Task: estimate the r²SCAN+rVV10 result for ordered LaSb0.8P0.2 in I4/mmm, tetragonal.
Answer: formation enthalpy -1.5 eV per atom

Task: estimate the r²SCAN result for Y2NiIrZn in Imm2.
Answer: Zn 3d electron count per atom (filled states) 9.9 and Zn 3d-band center vs. E_F (occupied states) -7.29 eV